monoclinic HfO2 in P2_1/c, defect pair of F substituting for O and H at an interstitial site (F_O–H_i), charge -1, spin 1/2, on the O site with 3 Hf at a mean 2.08 Å, about C1 symmetry, nucleus: Hf with 6 O at 2.10 to 2.20 Å and 1 F at 2.19 Å, with the most spin
functional: PBEsol on HSE06 geometries
remark: hardly checked against measurements for such a metal; this charge is never the stable one; the orbital term is left out, and may be large; the isotropic part lacks core polarization
isotropic hyperfine coupling constant of ¹⁷⁷Hf: 1.11 MHz
b(¹⁷⁷Hf) in A∥ = a + 2b: 6.30 MHz